NbRhO4, slab cut parallel to the (001) plane, around 13 Å in thickness, indices relative to the ordered structure's axes, outermost O exchanged for S
functional: TM
electron affinity: 5.5 eV

Li2TlAsS4 [I-42m], (100) surface, 9.9 Å film
functional: PBEsol
theoretical band gap: 1.6 eV

AlRuMnTi [F-43m, No. 216], point defect Co_{Mn}, 1-in-8 replacement
functional: r2SCAN+rVV10
remark: doubtful: it includes the strain energy of another functional's geometry
substitution energy: -1.0 eV

Na3LiH4Se4 [P2]
functional: PBEsol
mean electronic relative permittivity: 3.166
long-wavelength refractive index (mean over directions): 1.779

Si6CGe5 [Pm, No. 6]
functional: GFN1-xTB (tight binding)
density of states within about 0.4 eV of the Fermi level: 0.116 states/eV per atom

LaB2C6 [P6/mmm, No. 191]
functional: optPBE-vdW
formation energy: -0.3 eV/atom

Nb2RhCo2 [P4/mbm], neutral Co vacancy, 30-atom cell, from the pure elements
functional: PBEsol
formation energy: 0.8 eV

YSeF [P4/nmm], Cl substituting for F, 1 in 16
functional: HSE06
remark: doubtful: it includes the strain energy of another functional's geometry
substitution energy: 3.3 eV

Ga2PAs [R3, No. 146], point defect Hg_{Ga} (site 3 of 4), 12.5% Hg substitution
functional: r2SCAN
theoretical gap between filled and empty levels: 0.000 eV

PdRb2Cl3I [Amm2, No. 38]
functional: PBEsol
shear modulus (Hill average): 6.82 GPa
Young's modulus (Hill average): 17.09 GPa
Poisson's ratio (Hill average): 0.252
longitudinal speed of sound in a polycrystal: 2.404 km/s
transverse speed of sound in a polycrystal: 1.383 km/s

Nb2ScB6 [P-31m, No. 162], neutral point defect V_{Sc}, 54-atom supercell
functional: r2SCAN
mean outward shift of the defect site's first shell of neighbours: -0.046 Å
largest shift of a host atom: 0.049 Å

PbO [P63mc, No. 186]
functional: LDA
theoretical widest gap near the Fermi level: 1.425 eV
theoretical gap between filled and empty levels: 1.425 eV
experiment: PbO (phase not stated): band gap = 2.0 eV

InLa2SrN [P4/mmm, No. 123], neutral point defect V_{Sr}, 30-atom supercell
functional: PBEsol
density of states within about 0.4 eV of the Fermi level: 0.673 states/eV per atom

IrTaTi2 [P4/mmm, No. 123]
functional: PET-OMAD-S (machine-learned potential)
volume: 16 Å³/atom

AlRh3Ca2Si4 [P-4m2, No. 115], neutral point defect V_{Si} (site 1 of 3), 30-atom supercell
functional: HSE06
density of states within about 0.4 eV of the Fermi level: 0.391 states/eV per atom

CdCN2 [R-3m, No. 166], (10-10) surface, film 4.1 angstroms in thickness
functional: r2SCAN+D3(BJ)
work function: 5.4 eV

Ga4P3As [Pm, No. 6], point defect Si_{P} (site 5 of 6), 1-in-12 replacement
functional: HSE06
remark: doubtful: it includes the strain energy of another functional's geometry
substitution energy: 2.2 eV

BiLuO3 [Cc, No. 9], point defect Sb_{Bi} (3-fold site), 1-in-8 replacement
functional: DD-RSH-CAM
theoretical widest gap near the Fermi level: 4.608 eV
theoretical gap between filled and empty levels: 4.608 eV

HgBe3S4 [P-43m, No. 215]
functional: HSE06
formation energy: -0.8 eV/atom

Al2Co3W [P4/mmm, No. 123], (101) surface, film 5.3 angstroms in thickness
functional: HSE06
remark: doubtful: it includes the strain energy of another functional's geometry
surface energy: 3.1 J/m2

ZnRbI3 [C2/m, No. 12], (001) surface, film 11.7 angstroms in thickness
functional: HSE06
mean distance to the nearest neighbour: 2.828 Å
distance between the film's outermost nuclei: 9.076 Å
shortest distance between two atoms: 2.565 Å

SnBa3N [P63/mmc, No. 194], neutral point defect V_{Ba}, 30-atom supercell
functional: PBEsol
density of states within about 0.4 eV of the Fermi level: 0.901 states/eV per atom

Hf2AlC MAX phase [P63/mmc], (10-10) surface, 14.0 Å film
functional: r2SCAN
mean distance to the nearest neighbour: 2.393 Å
distance between the film's outermost nuclei: 12.64 Å
shortest distance between two atoms: 2.184 Å

Cu2O [Pn-3m, No. 224], point defect Ga_{Cu}, 1-in-16 replacement
functional: PBEsol
theoretical widest gap near the Fermi level: 0.486 eV
theoretical gap between filled and empty levels: 0.486 eV
experiment: undoped Cu2O (Pn-3m): band gap = 2.1 eV (298 K)

Nb [Fd-3m, No. 227], (111) surface, film 11.0 angstroms in thickness
functional: HSE06
work function: 4.2 eV
experiment: Nb (bcc, Im-3m): work function = 4.36 eV (single crystal, (111) face)

Ca3Au2AgIn3 [P-62m], (10-10) surface, 6.8 Å film
functional: PET-OMat-S (machine-learned potential)
surface energy: 0.7 J/m2

CoTiGeSi [Pmn21, No. 31], (100) surface, film 5.7 angstroms in thickness
functional: r2SCAN
density of states within about 0.2 eV of the Fermi level: 0.692 states/eV per atom

Al4ZnNi [Fddd, No. 70], point defect Fe_{Al}, 1-in-16 replacement
functional: r2SCAN
lattice constant a: 8.196 Å
lattice constant b: 8.195 Å
lattice constant c: 11.37 Å
mean distance from the doped site to its 10 nearest neighbours: 2.701 Å
change in volume per atom: -0.539 %

α-PbCl2-type MnF2, (001) surface, film 10.3 angstroms in thickness
functional: HSE06
remark: not the ground state
largest spin moment on one atom: 4.423 μB

In2ZnGeO6 [C2/m, No. 12], neutral point defect Ge_{In}, 40-atom supercell
functional: HSE06
theoretical widest gap near the Fermi level: 2.118 eV
theoretical gap between filled and empty levels: 0.000 eV

ZnLi2Si [P-3m1, No. 164], point defect Al_{Zn}, 1-in-18 replacement
functional: WC
density of states within about 0.4 eV of the Fermi level: 0.082 states/eV per atom

ZnHgSeTe [Pm, No. 6]
functional: HSE06
theoretical widest gap near the Fermi level: 0.691 eV
theoretical gap between filled and empty levels: 0.691 eV